Calculated properties

Tl2InSe3 (space group C2/c) / r²SCAN+rVV10 / unscreened Drude plasma frequency ħω_p 3.00 eV / unscreened plasma energy (minimum over polarisation directions) 1.41 eV / lowest plasmon energy 13.81 eV / absorptance averaged over the solar spectrum in the opaque limit 60 % / visible light transmittance of a 10 nm film 41 % / spectral extent of optical hyperbolicity 0.43 eV